Simulation summary

Task: estimate the r2SCAN+rVV10 result for trigonal Hf3SSeTe4 (P3m1).
Answer: formation enthalpy -1.21 eV atom⁻¹

Q: What does r²SCAN give for rhombohedral Na2PdO2 (R-3m)?
A: The formation enthalpy is -0.77 eV atom⁻¹.

Q: What does HSE give for Sc2AuIn (P4/mmm)?
A: The formation enthalpy is -0.69 eV atom⁻¹.

Q: What does GGA-PBEsol give for inverse spinel Mg2SnO4 (Imma)?
A: The formation enthalpy is -2.38 eV atom⁻¹.